Calculations on an O atom (bonded to 2 In, 1 Ga and 1 Zn at 1.97 to 2.36 Å) in a-InGaZnO₄ model prepared by cooling at 270 K/ps (non-defective cell, melt-quench realization 7) with DFT-r2SCAN (remark: such values missed their lab check; a learned potential made the glass) yield a NQCC C_Q for ¹⁷O of -1.71 MHz and a η_Q of 0.79.
Calculations on the reaction O-W(NtBu)2(NMe2)* + H2O → O-W(NtBu)2(OH)* + HNMe2 (co-reactant's ligand exchange; following O-H* + W(NtBu)2(NMe2)2 → O-W(NtBu)2(NMe2)* + HNMe2; the grafted W is bonded to one O of the surface) on hydroxylated α-cristobalite SiO₂(101) with 4.9 single silanols per nm² (1.63 nm² supercell) with rev-vdW-DF2//r²SCAN+rVV10 (remark: r2SCAN+rVV10 missed its lab check on barriers) yield a barrier height referenced to the adsorbed state of 0.57 eV, an E_TS − E(separated reactants) of -0.13 eV, a reverse reaction barrier relative to the adsorbed product state of 0.54 eV and a max(E_j − E_i) over all states i and later states j of the reaction path, including the desorbed state of 0.86 eV.
Calculations on the reaction CHNH* → HCN* + H* on Ru(0001) with rev-vdW-DF2 yield a TS N···H distance (bond cleavage) of 1.44 Å, an imaginary frequency of the transition state (magnitude, rigid slab) of 1239 cm-1, a net charge on the adsorbate at the saddle point (Bader partitioning) of -0.62 e and a ZPE correction to the forward barrier of -0.21 eV.